Computed values

tetragonal Cu<sub>3</sub>SbTe<sub>4</sub> (I-42m), fluorine in an interstitial position | r2SCAN+rVV10 | F–host binding energy for a single guest atom 2.41 eV | effective volume of one added fluorine atom 3.5 Å3 | change in the cell's net magnetic moment due to a single fluorine interstitial 0.00 Bohr magnetons
rhombohedral HfTiN<sub>2</sub> (R-3m), fluorine in an interstitial position | r²SCAN | F–host binding energy for a single guest atom -0.69 eV | effective volume of one added fluorine atom 13.6 Å3 | change in the cell's net magnetic moment due to a single fluorine interstitial 0.00 Bohr magnetons
scheelite-type YVO<sub>4</sub>, fluorine in an interstitial position | r²SCAN (remark: with the framework broken) | F–host binding energy for a single guest atom -0.40 eV
HfZr3N (Pmn21), interstitial F | r²SCAN | F–host binding energy for a single guest atom 4.21 eV | effective volume of one added fluorine atom 4.0 Å3 | change in the cell's net magnetic moment due to a single fluorine interstitial 0.00 Bohr magnetons
tetragonal Hf<sub>3</sub>Sn (I4/mmm), fluorine in an interstitial position | r²SCAN | F–host binding energy for a single guest atom 3.05 eV | effective volume of one added fluorine atom 7.0 Å3 | change in the cell's net magnetic moment due to a single fluorine interstitial 0.00 Bohr magnetons
monoclinic Zr<sub>5</sub>NbC<sub>5</sub> (C2/m), fluorine in an interstitial position | r²SCAN | F–host binding energy for a single guest atom 4.59 eV | effective volume of one added fluorine atom 1.2 Å3 | change in the cell's net magnetic moment due to a single fluorine interstitial 0.00 Bohr magnetons
tetragonal Sr<sub>6</sub>Cu<sub>3</sub>N<sub>5</sub> (P4<sub>2</sub>mc), fluorine in an interstitial position | r²SCAN (remark: may include the filling of a band) | F–host binding energy for a single guest atom 4.96 eV
orthorhombic ZrTi<sub>4</sub>N<sub>6</sub> (Cmcm), fluorine in an interstitial position | r²SCAN | F–host binding energy for a single guest atom -0.17 eV | effective volume of one added fluorine atom 22.2 Å3 | change in the cell's net magnetic moment due to a single fluorine interstitial 0.00 Bohr magnetons
orthorhombic Pd<sub>9</sub>Si<sub>2</sub> (Pnma), fluorine in an interstitial position | r²SCAN | F–host binding energy for a single guest atom 0.50 eV | effective volume of one added fluorine atom 10.8 Å3 | change in the cell's net magnetic moment due to a single fluorine interstitial 0.00 Bohr magnetons
triclinic Sr<sub>5</sub>La<sub>5</sub>CuNi<sub>4</sub>O<sub>20</sub> (P1), fluorine in an interstitial position | r2SCAN+U | F–host binding energy for a single guest atom 2.02 eV | effective volume of one added fluorine atom 7.5 Å3 | change in the cell's net magnetic moment due to a single fluorine interstitial -1 Bohr magnetons
orthorhombic TiNiP (Pnma), fluorine in an interstitial position | r²SCAN | F–host binding energy for a single guest atom -0.08 eV | effective volume of one added fluorine atom 12.3 Å3 | change in the cell's net magnetic moment due to a single fluorine interstitial 0.00 Bohr magnetons
Pd5Ge2 (C2/c), interstitial F | r²SCAN (remark: with the framework broken) | F–host binding energy for a single guest atom 1.14 eV
orthorhombic Zr<sub>4</sub>InN<sub>2</sub> (Cmcm), fluorine in an interstitial position | r²SCAN | F–host binding energy for a single guest atom 3.03 eV | effective volume of one added fluorine atom 7.3 Å3 | change in the cell's net magnetic moment due to a single fluorine interstitial 0.00 Bohr magnetons
tetragonal Pd<sub>7</sub>SnP<sub>2</sub> (I4/mmm), fluorine in an interstitial position | r²SCAN | F–host binding energy for a single guest atom 1.20 eV | effective volume of one added fluorine atom 5.6 Å3 | change in the cell's net magnetic moment due to a single fluorine interstitial 0.00 Bohr magnetons
monoclinic Ag<sub>17</sub>In<sub>9</sub> (Cm), fluorine in an interstitial position | r²SCAN | F–host binding energy for a single guest atom 2.51 eV | effective volume of one added fluorine atom 11.0 Å3 | change in the cell's net magnetic moment due to a single fluorine interstitial 0.00 Bohr magnetons
cubic ScZr<sub>3</sub>O (Pm-3m), fluorine in an interstitial position | r²SCAN | F–host binding energy for a single guest atom 4.16 eV | effective volume of one added fluorine atom 5.7 Å3 | change in the cell's net magnetic moment due to a single fluorine interstitial 0.00 Bohr magnetons
tetragonal Sc<sub>3</sub>C<sub>4</sub> (P4/mnc), fluorine in an interstitial position | r²SCAN (remark: with one C atom pushed out of its site, with the framework broken) | F–host binding energy for a single guest atom 2.89 eV
cubic Cd<sub>4</sub>TeSe<sub>3</sub> (P-43m), fluorine in an interstitial position | r2SCAN+rVV10 (remark: may include the filling of a band) | F–host binding energy for a single guest atom 2.41 eV
rhombohedral Hf<sub>4</sub>AuC<sub>2</sub>N (R-3m), fluorine in an interstitial position | r²SCAN | F–host binding energy for a single guest atom 2.64 eV | effective volume of one added fluorine atom 8.4 Å3 | change in the cell's net magnetic moment due to a single fluorine interstitial 0.00 Bohr magnetons
α-NiS, fluorine in an interstitial position | r²SCAN (remark: may include the filling of a band, for that concentration alone, with a doubt in its output, with the framework broken) | F–host binding energy for a single guest atom -1.29 eV
Sc3ZrN3 (I-43m), interstitial F | revTPSS | F–host binding energy for a single guest atom 4.57 eV | effective volume of one added fluorine atom 0.9 Å3 | change in the cell's net magnetic moment due to a single fluorine interstitial 0.00 Bohr magnetons
Zr3Ta2C5 (R-3m), interstitial F | r²SCAN | F–host binding energy for a single guest atom -0.92 eV | effective volume of one added fluorine atom 9.9 Å3 | change in the cell's net magnetic moment due to a single fluorine interstitial 0.00 Bohr magnetons
tetragonal Al<sub>8</sub>Ge (I4/mmm), fluorine in an interstitial position | r²SCAN (remark: sensitive to the k-mesh) | F–host binding energy for a single guest atom 2.54 eV
rhombohedral Sr<sub>7</sub>Nb<sub>6</sub>O<sub>21</sub> (R-3), fluorine in an interstitial position | r²SCAN | F–host binding energy for a single guest atom 3.14 eV | effective volume of one added fluorine atom -1.2 Å3 | change in the cell's net magnetic moment due to a single fluorine interstitial 0.00 Bohr magnetons
rhombohedral CaGdO<sub>2</sub> (R-3m), fluorine in an interstitial position | r²SCAN | F–host binding energy for a single guest atom 4.12 eV | effective volume of one added fluorine atom 15.8 Å3 | change in the cell's net magnetic moment due to a single fluorine interstitial 1 Bohr magnetons
orthorhombic RuSi<sub>2</sub> (Cmce), fluorine in an interstitial position | r²SCAN | F–host binding energy for a single guest atom -0.50 eV | change in the cell's net magnetic moment due to a single fluorine interstitial 1 Bohr magnetons
orthorhombic La<sub>9</sub>Ni<sub>5</sub>O<sub>19</sub> (Fmm2), fluorine in an interstitial position | r2SCAN+U (remark: may include the filling of a band) | F–host binding energy for a single guest atom 3.73 eV
monoclinic Pt<sub>2</sub>Ge<sub>5</sub> (C2/c), fluorine in an interstitial position | r²SCAN (remark: with the framework broken) | F–host binding energy for a single guest atom 1.88 eV
wurtzite MgTe, fluorine in an interstitial position | r2SCAN+rVV10 (remark: may include the filling of a band, with the framework broken) | F–host binding energy for a single guest atom 2.79 eV
trigonal La<sub>2</sub>Ga<sub>6</sub>Al (P-3m1), fluorine in an interstitial position | r²SCAN | F–host binding energy for a single guest atom 2.90 eV | effective volume of one added fluorine atom 17.9 Å3 | change in the cell's net magnetic moment due to a single fluorine interstitial 0.00 Bohr magnetons
monoclinic Hf<sub>5</sub>ZrN<sub>5</sub> (C2/m), fluorine in an interstitial position | r²SCAN (remark: with one N atom pushed out of its site, with the framework broken) | F–host binding energy for a single guest atom 2.40 eV
trigonal HfTi<sub>3</sub>C<sub>2</sub> (P-3m1), fluorine in an interstitial position | r²SCAN | F–host binding energy for a single guest atom 4.23 eV | effective volume of one added fluorine atom 3.8 Å3 | change in the cell's net magnetic moment due to a single fluorine interstitial 1.47 Bohr magnetons